Computed values

Calculations on clinopyroxene CaZnGe2O6 with hybrid DFT (HSE06) yield a magnetization M of 0.00 μB/atom. With DFT (r2SCAN), we obtain for TiVO4 (#12) (remark: the magnetic order is undecided) a magnetization M of 0.17 μB/atom. Calculations on Li3SrMnN3 (#148) with DFT (r2SCAN) yield a magnetization M of 0.00 μB/atom. With r2SCAN+rVV10, we obtain for Ba2AlTe4 (P21/m) a magnetization M of 0.00 μB/atom. With r2SCAN+U, we obtain for Sr4Ca3HgCo4(PO4)8 (#1) a magnetization M of 0.00 μB/atom. Calculations on HfHS (#166) with r2SCAN+rVV10 yield a magnetization M of 0.00 μB/atom. Calculations on Ti2Ga2Al (#83) with DFT (r2SCAN) yield a magnetization M of 0.00 μB/atom. Calculations on NbNi6Te2 (I4mm) with DFT (r2SCAN) yield a magnetization M of 0.00 μB/atom.